Calculated properties

Crystal; Case; Functional; Shortest distance from the molecule's C to the surface's Co [Å]; Shortest distance from the molecule's N to the surface's Co [Å]; Elongation of the molecule's most stretched C-C bond on adsorption [%]; Net Bader charge of the adsorbed molecule [e]
bare Co(0001); aniline adsorbed, 0.84 nm² cell; r2SCAN+rVV10; 2.02; 2.14; 4; -0.48